Calculated properties

transition-state theory on HSE06-D3(BJ)//r2SCAN+rVV10 with a CCSD(T) cluster correction gives the reaction O-Si(SiCl3)Cl2* + NH3 → O-SiCl2(NH2)* + SiHCl3 (co-reactant's ligand exchange; following O-H* + Si2Cl6 → O-Si(SiCl3)Cl2* + HCl; the grafted Si is bonded to one O of the surface; SiCl3 = trichlorosilyl) on (101)-oriented alpha-cristobalite SiO2 with a silanol number of 4.9 OH/nm2 (all single silanols) (lateral cell size 1.63 nm²) (remark: r2SCAN+rVV10 missed its lab check on barriers) a log10 of the barrier-crossing rate in s⁻¹ per vacant site from the gas phase at 100 °C and 1 Torr of -7.8, a log10 of the barrier-crossing rate in s⁻¹ per vacant site from the gas phase at 200 °C and 1 Torr of -6.0, a log10 of the barrier-crossing rate in s⁻¹ per vacant site from the gas phase at 300 °C and 1 Torr of -4.7, a log10 of the barrier-crossing rate in s⁻¹ per vacant site from the gas phase at 400 °C and 1 Torr of -3.8, a log10 of the rate constant (s⁻¹) for reaction from the adsorbed state at 100 °C of -2.6 and a log10 of the rate constant (s⁻¹) for reaction from the adsorbed state at 200 °C of 0.6.